Simulation summary

[r²SCAN + one-dimensional multiphonon theory with HSE06 coupling] c-Si, Au–Te defect pair (Au_Si–Te_Si), spin-polarized, total moment 1 μB at charge state 0 and 0 μB at charge state -1 (remark: the carrier changes its orbital on the way; from an extrapolated curve; other routes probably dominate; such values missed their lab check badly, and real capture can be far faster): direct MPE hole capture cross section at room temperature (initial charge -1) = 6.9e-23 cm²
[r²SCAN] 4H-SiC [P63mc], B on Si's site next to interstitial O, 4H polytype, charge -1, on the Si site with 4 C at 1.89 to 1.90 Å (remark: such values missed their lab check): initial-state ΔEB(Si 2p) w.r.t. perfect crystal (one atom at r = 3.1 Å from defect center, higher-valued of 2 site types at this r) = -0.50 eV, initial-state C 1s core-level binding-energy shift relative to the perfect crystal, averaged over 2 atoms 3.2 Å from the defect center = -0.38 eV, initial-state Si 2p core-level binding-energy shift relative to the perfect crystal, averaged over 2 atoms 3.4 Å from the defect center = -0.53 eV
[ωB97M-V//r²SCAN+rVV10] bare rutile TiO2(110), reaction Ti* + Htfac(g) → Ti(tfac)* + H* (on O) (tfac = trifluoroacetylacetonate) at a top Ti atom (originally bonded to 5 O), 1.15 nm² cell (remark: not checked against measurements; sensitive to the slab's thickness): reaction energy for uptake of the ligand = -2.32 eV
[r²SCAN+rVV10] α-Sb2Te3, W interstitial: Bader charge of the W atom in charge state +2 = 0.76 e
[GGA-PBEsol] wurtzite AlN [P63mc], Pd on Al's site, neutral, 3 unpaired electrons: on-site spring constant k_min of palladium in the most compliant direction = 10.5 eV/Å², Pd self-force constant in the principal direction of intermediate stiffness = 11.1 eV/Å², maximum principal value of the onsite force-constant tensor Φii of the palladium atom = 11.1 eV/Å²
[r²SCAN] a stack of amorphous SiO2 between Ru(0001) electrodes with 1.1 more O per nm² (remark: one small model of the interface): excess Bader electrons on the electrode per unit interface area = -1.57 per nm²
[r²SCAN-D4//ωB97X-D3(BJ)] gas-phase dissociation Mo(C4H6)(CO)3 → Mo(CO)3 + 1,3-C4H6, ligand: butadiene (remark: not checked against measurements): D_0 = 2.33 eV
[r²SCAN on HSE06 geometries] monoclinic Ga2O3, N–H defect pair (N_O–H_i), charge +1, spin 1/2, on the O site with 3 Ga at a mean 1.87 Å, about C1 symmetry, nucleus: O with 3 Ga at 1.84 to 1.94 Å, 2.95 Å from the atom with the most spin (remark: this charge is never the stable one): nuclear quadrupole coupling constant of ¹⁷O = 6.05 MHz, spin density integrated over the atom's Voronoi cell = 0.028 electrons
[LAK on r²SCAN geometries] amorphous InGaZnO4 (cooled at 3 K/ps), O atom (bonded to 1 In, 1 Ga and 1 Zn; 3.64 Å from the defect) at an O vacancy (charge +2; the missing O was bonded to 2 In, 1 Ga and 1 Zn; nearest metals In at 2.4 Å, In at 2.5 Å, Zn at 2.5 Å, Ga at 2.9 Å and Ga at 3.4 Å) (remark: such values missed their lab check; a learned potential made the glass): C_Q(¹⁷O) = 4.12 MHz
[r²SCAN+rVV10] β-Si3N4(0001) with 6.0 OH and 6.0 NH per nm², reaction N-H* + hexyne → N-(hexyne·H)* (hexyne = 3-hexyne), 1.50 nm² cell (remark: this method missed its lab check on barriers; a higher saddle may lie on the way; an unconfirmed saddle; the slab has a lower form): activation energy from the adsorbed state = 3.85 eV, ETS relative to the separated reactants = 3.20 eV
[r²SCAN] Pb2ZrTiO6 [R3m], Sb on Pb's site, on the 3a site with 9 O neighbours at a mean 2.77 Å: nearest-neighbor Sb-O distance (charge state +3) = 1.97 Å, off-center displacement of Sb (charge state +3) = 0.75 Å, nearest-neighbor Sb-O distance (charge state +1) = 2.02 Å, off-center displacement of Sb (charge state +1) = 0.39 Å
[ωB97M-V//ωB97X-D3(BJ)] gaseous Ru(Me-amd), name: (N,N'-dimethylacetamidinato)ruthenium (remark: a ground state's spin is unsure; not a one-electron transition, so may not be a spectrum's first strong band): E(cation, optimized) − E(cation, neutral geometry) = -0.62 eV
[harmonic transition-state theory on rev-vdW-DF2] the reaction Rh(acac)(CO)2* → Rh(CO)2* + acac* on Rh(111) precovered with 23.5 B per nm², 1.57 nm² cell, acac: acetylacetonate (remark: this method missed its lab check on clean surfaces' barriers; the layer has a lower arrangement that the search missed; the saddle has no imaginary mode on a rigid slab; the surface itself rearranges; the search may have missed a lower arrangement of the layer; may be too fast, as any rise to the separated fragments isn't counted): log₁₀ of the surface reaction probability per collision from the gas phase at 300 °C = 0.0
[RPBE//rev-vdW-DF2] reaction Ti(CH3)(Cp)* → Ti(Cp)* + CH3* on Al-terminated Al3Ti(110) (remark: this method puts whole depositions too far uphill): reaction energy E_rxn, non-interacting separate adsorbates = -0.47 eV
[r²SCAN-D4//ωB97X-D3(BJ)] the gas-phase dissociative ionization e⁻ + OsF6 → OsF5 + F⁺ + 2 e⁻ (remark: not checked against measurements): thermodynamic threshold (T = 0 K) = 21.48 eV
[r²SCAN-D4//ωB97X-D3(BJ)] dissociative electron attachment to gas-phase TiO(OH) producing TiO⁻ and OH (remark: not checked against measurements): thermodynamic threshold (T = 0 K) = 3.60 eV